Computed values

- Ba2TeSe2 in I4/mmm, substitutional Cl on the Se site (Cl_Se): DD-RSH-CAM (remark: further charges may be stable) (+1/-1) level relative to the valence band maximum 1.42 eV, (+1/-1) level's depth below the conduction band minimum 0.84 eV
- PdTe in R-3m: r²SCAN+rVV10 layer strain upon isolation from the bulk -2.0 %, centre-to-centre layer separation in the crystal 6.52 Å, distance of closest approach between atoms of different layers 3.56 Å
- pyrite-type CdS2 in Pa-3, Br on S's site: r²SCAN with HSE06 band edges (0/-1) level relative to the valence band maximum 0.69 eV, (0/-1) level's depth below the conduction band minimum 1.50 eV
- R-niobium pentoxide, vacant Nb site (Va_Nb): r²SCAN with HSE06 band edges number of unpaired spins in charge state +1 0.00, number of unpaired spins in charge state 0 1, number of unpaired spins in charge state -1 2, number of unpaired spins in charge state -2 1, number of unpaired spins in charge state -3 0.00, number of unpaired spins in charge state -5 0.00
- InGaZnO4 (IGZO) in P2/m, vacancy–Ga defect pair (Va_In–Ga_Zn), an ordered alloy: PBE0 (remark: the host may rearrange around Ga_Zn–v_In(+1); Ga_Zn–v_In can rearrange into a lower defect) (+1/-1) level relative to the valence band maximum 1.38 eV
- (100)-oriented La(SO4)Cl surface in P2_1/c, top layer O, then SO: r2SCAN theoretical surface band gap 4.44 eV
- La2MoO6 in I41/acd, interstitial La, in the growth that favours it most: r²SCAN with HSE06 band edges formation energy at the VBM for charge state +3 -4.14 eV, formation energy at the VBM for charge state +2 -1.61 eV, formation energy at the VBM for charge state +1 1.16 eV, formation energy at the VBM for charge state 0 4.21 eV
- Cd4Te3S in Pmm2, antisite S on the Te sublattice (S_Te), site 2g at 0 0.26 0.77, in the growth that favours it most: r²SCAN+rVV10 with HSE06 band edges formation energy at the VBM for charge state 0 0.12 eV
- YSe2 (yttrium diselenide) in P2_1/c, (001) facet, top layer YSe2, then YSe2: r2SCAN mean of the two principal surface stresses (tension positive) 0.0 N/m
- LiH, Schottky pair, rock-salt: r2SCAN ΔE_f in the infinite-separation limit with full formal charges 1.90 eV
- Ba3Ca2Si2N6 in C2/c, self-trapped electron: r2SCAN (remark: no self-trapped carrier was found) self-trapping energy 0.00 eV
- ferroelectric orthorhombic zirconia, substitutional F on the O site (F_O), site 4a at 0.13 0.43 0.36: DD-RSH-CAM (remark: further charges may be stable) spectral width of the emission at T = 300 K (h⁺ capture, initial q = 0) 0.67 eV